an α-In2Se3-type monolayer of In2S3, at +2% biaxial strain, uniform polarization reversal at fixed lattice, at the transition state | r2SCAN+rVV10 (remark: not checked against measurements) | shortest In-S distance (In with 4 neighbors) 2.42 Å | longest In-S distance (In with 4 neighbors) 2.55 Å | shortest In-S distance (In with 6 neighbors) 2.52 Å | longest In-S distance (In with 6 neighbors) 3.07 Å